DFT results

When LaPdSbO6 in P312 is calculated with DFT (r2SCAN), the shear modulus is 55 GPa and the elastic modulus (E) is 146 GPa.

When Na3BiO4 in P2/c is calculated with DFT (r2SCAN), the shear modulus is 46 GPa and the elastic modulus (E) is 113 GPa.

We ran DFT (r2SCAN) on pyrochlore La2Ti2O7 and found that its shear modulus is 94 GPa and its elastic modulus (E) is 243 GPa.

When Sr3Cu4Ag4 in Immm is calculated with DFT (r2SCAN), the shear modulus is 20 GPa and the elastic modulus (E) is 53 GPa.

When ordered ScSe0.75S0.25 in P-3m1 is calculated with DFT (r2SCAN), the shear modulus is 55 GPa and the elastic modulus (E) is 138 GPa.

When V6O13 in C2/m is calculated with r2SCAN+U+rVV10, the shear modulus is 75 GPa and the elastic modulus (E) is 197 GPa.

We ran DFT (r2SCAN) on NbMo in Cmmm and found that its shear modulus is 71 GPa and its elastic modulus (E) is 192 GPa.

When RbK2SmV2O8 in P-3m1 is calculated with DFT (r2SCAN), the shear modulus is 27 GPa and the elastic modulus (E) is 68 GPa.

We ran DFT (r2SCAN) on La4B2N5 in C2/m and found that its shear modulus is 74 GPa and its elastic modulus (E) is 188 GPa.

When CaMgNi3B in P6/mmm is calculated with r2SCAN+rVV10, the shear modulus is 56 GPa and the elastic modulus (E) is 142 GPa.

When Mg4Pt2AlSi in P-6m2 is calculated with r2SCAN+rVV10, the shear modulus is 68 GPa and the elastic modulus (E) is 169 GPa.

When CsCl-type GdAl in Pm-3m is calculated with DFT (r2SCAN), the shear modulus is 36 GPa and the elastic modulus (E) is 90 GPa.

When A15 Nb3Ge is calculated with DFT (r2SCAN), the shear modulus is 58 GPa and the elastic modulus (E) is 158 GPa.

We ran DFT (r2SCAN) on Ti2V2Co in I4/mmm and found that its shear modulus is 63 GPa and its elastic modulus (E) is 168 GPa.

We ran DFT (r2SCAN) on tetragonal KN3 and found that its shear modulus is 14 GPa and its elastic modulus (E) is 35 GPa.

When HfTaN in P-3m1 is calculated with DFT (r2SCAN), the shear modulus is 143 GPa and the elastic modulus (E) is 358 GPa.